formula	space group	case	method	E_strain [meV/atom]	mean in-plane stress (negative in compression) [GPa]
HfNbTi2O8	Cm	+1.5% biaxial strain in the (001) plane	r²SCAN	5.813	5.012